Computed values

With HSE06, we obtain for Au substituting for Ni in Ru2Ni [Cmcm] (1 in 12) a density of states within about 0.4 eV of the Fermi level of 0.827 states/eV per atom.
Calculations on La3Y2ScTe6 [C2/m, #12] with r2SCAN yield a density of states within about 0.4 eV of the Fermi level of 0.666 states/eV per atom.
With HSE06, we obtain for substitutional Sn on the In site (next to 11 Ag and 1 In) in Ag13In3 [Amm2, #38] (1 in 6) a density of states within about 0.4 eV of the Fermi level of 0.235 states/eV per atom.
Calculations on Ag7Au2 [C2/m, #12] with optB86b-vdW yield a density of states within about 0.4 eV of the Fermi level of 0.265 states/eV per atom.
With rVV10, we obtain for substitutional Zr on the Nb site in 2H-niobium diselenide (1 in 8) (remark: doubtful: the cells may differ in a second way, such as a distortion that only some of them made, so their differences needn't come from the stated change) a density of states within about 0.4 eV of the Fermi level of 0.695 states/eV per atom.
With HSE06, we obtain for W substituting for U in Ba2UCoO6 [Fm-3m] (1 in 4) (remark: doubtful) a density of states within about 0.4 eV of the Fermi level of 0.105 states/eV per atom and a spin polarisation near the Fermi level of -100 %.
With PBEsol, we obtain for Pt4Ag2Se7S [P1, #1] (middle pair) a density of states within about 0.4 eV of the Fermi level of 0.448 states/eV per atom and an interaction energy of the pair (negative for attraction) of 0.001 eV.
Calculations on substitutional In on the Mn site in MnFe2Si [Fm-3m, #225] (1 in 8) with PBEsol yield a density of states within about 0.4 eV of the Fermi level of 0.749 states/eV per atom, a spin polarisation near the Fermi level of 74.93 %, a net spin moment of the cell of 20 μB and a largest spin moment on one atom of 2.544 μB.
With r2SCAN+D3(BJ), we obtain for a neutral vacant Y site (site 2 of 2) in Y4SnC2Bi [P-6m2, #187] (32-atom cell) (remark: doubtful) a density of states within about 0.4 eV of the Fermi level of 0.413 states/eV per atom.
Calculations on CoGa2Al6 [P31m, #157] with AM05 yield a density of states within about 0.4 eV of the Fermi level of 0.287 states/eV per atom.
With r2SCAN, we obtain for a neutral Au vacancy (12-fold site) in CaAu10Cu2 [P-1] (26-atom cell) a density of states within about 0.4 eV of the Fermi level of 0.270 states/eV per atom.
Calculations on substitutional Au on the Ni site in Y5NiPb3 [P63/mcm, #193] (1 in 4) with TASK yield a density of states within about 0.4 eV of the Fermi level of 0.581 states/eV per atom.